{"compound": "NaY2CuS4", "space_group": "C2/m", "method": "r2SCAN meta-GGA", "V/N [Å^3/atom]": 22}
{"compound": "Mn4Co4BP3", "space_group": "Pm", "method": "r2SCAN meta-GGA", "ΔHf [eV/atom]": -0.5}
{"compound": "CrGaO4Zn", "space_group": "Imma", "method": "r2SCAN+U", "maximum on-site magnetic moment [Bohr magnetons]": 2.45, "Js [T]": 0.00, "min(E_non-FM) − EFM [meV per magnetic atom]": -10}
{"compound": "As2Pd3Rb", "space_group": "C2/m", "method": "r2SCAN+rVV10", "V/N [Å^3/atom]": 21}
{"compound": "Cs2Te3Ti", "space_group": "Cmcm", "method": "GGA-PBE", "theoretical minimum direct band gap [eV]": 0.44}
{"compound": "B6Co8Gd3", "space_group": "Fmmm", "method": "r2SCAN meta-GGA", "ρ [g/cm^3]": 8.86, "ΔE vs. competing phases [meV/atom]": 30, "E_coh per atom [eV/atom]": 5.52, "electronic DOS g(EF) [per eV per atom]": 0.21}
{"compound": "half-Heusler HfPdSn", "method": "r2SCAN meta-GGA", "shear modulus G [GPa]": 65, "modulus of elasticity in tension [GPa]": 167}
{"compound": "HoNa2O4Sc", "space_group": "R-3m", "method": "optB86b-vdW", "V/N [Å^3/atom]": 13}
{"compound": "Ba4CrCu3O8", "space_group": "P4_2/mmc", "method": "r2SCAN+U", "maximum on-site magnetic moment [Bohr magnetons]": 2.48, "Js [T]": 0.00, "min(E_non-FM) − EFM [meV per magnetic atom]": -30}
{"compound": "ScPd2Ga", "space_group": "Fm-3m", "method": "GGA-PBE", "B0 [GPa]": 127}
{"compound": "HNi3", "space_group": "P6_322", "method": "r2SCAN meta-GGA", "ρ [g/cm^3]": 8.72, "ΔE vs. competing phases [meV/atom]": 63, "E_coh per atom [eV/atom]": 4.02, "electronic DOS g(EF) [per eV per atom]": 1.11}
{"compound": "ordered Cs0.2Li0.8F", "space_group": "I4_1/amd", "method": "r2SCAN+rVV10", "V/N [Å^3/atom]": 11}